First-principles data

r²SCAN run on VMo3Rh6 (P21/m) finished: net moment = 0.07 μB per atom
r²SCAN+rVV10 shifted to the HSE06 gap run on LiSrPuBr6 (P-31c) finished: refractive index at long wavelengths = 1.75, electronic permittivity = 3.05, refractive index at 589 nm = 1.77, birefringence at long wavelengths = 0.021, birefringence at 589 nm = 0.022, Abbe number = 43
r²SCAN run on Fe2NiPt (No. 47) finished: interband ε2 (3 eV) = 16, interband ε2 (5 eV) = 6.1
r²SCAN run on CuLuPbSe3 (No. 63) finished: mean electron mass = 0.51 electron masses
r²SCAN run on Ir4NiSi3Y2 (No. 115) finished: states at Fermi level with spin-orbit coupling = 0.54 per eV per atom, cohesive energy with spin-orbit coupling = 6.22 eV/atom
HSE run on Cs2Te3Th (No. 12) finished: calculated band gap = 2.70 eV
r²SCAN+rVV10 run on Br5HgK3 (No. 140) finished: mean Bader basin volume (K) = 22.1 Å³, mean Bader basin volume (Hg) = 24.8 Å³, mean Bader basin volume (Br) = 40.2 Å³
r²SCAN run on LaLiN4Th2 (No. 63) finished: hole mass (along a) = 0.63 m_e, hole mass (along b) = 0.85 m_e, hole mass (along c) = 2.5 m_e
r²SCAN run on PdRh5Zr6 (No. 71) finished: interband ε2 (0.5 eV) = 108, interband ε2 (0.75 eV) = 38, interband ε2 (1 eV) = 27, interband ε2 (1.25 eV) = 21, interband ε2 (1.5 eV) = 14, interband ε2 (2 eV) = 8.3
r²SCAN+SOC run on B6CdO18Sr6Zr (No. 148) finished: valence spin splitting = 0.00 meV, valence spin splitting coefficient α = 0.00 eV Å, conduction spin splitting = 0.00 meV, conduction spin splitting coefficient α = 0.00 eV Å
r²SCAN run on AsCu2Pd3 (No. 65) finished: states at the Fermi level = 0.44 per eV per atom
r²SCAN run on P5TeY6 (No. 12) finished: elastic constant (C44) = 73.2 GPa, elastic constant (C55) = 73.4 GPa, elastic constant (C66) = 60.5 GPa, elastic constant (C15) = -17.6 GPa, elastic constant (C25) = 19.3 GPa, elastic constant (C35) = 0.4 GPa
r²SCAN+rVV10 run on SmBiO2Br2 (P4mm) finished: distance to the next valence band = 0.41 eV
r²SCAN run on AuTm2 (No. 62) finished: states at the Fermi level per eV per atom of its element (Tm 5d) = 0.81, states at the Fermi level per eV per atom of its element (Au 5d) = 0.067
r²SCAN run on GeSr2Zn3 (No. 69) finished: reflectance (450 nm) = 31 %, reflectance (550 nm) = 59 %, reflectance (633 nm) = 65 %, reflectance (650 nm) = 66 %
r²SCAN+rVV10 run on Cl7Cs3Os (No. 127) finished: sizes of spin moments (with spin-orbit coupling, Os) = 1.10 μB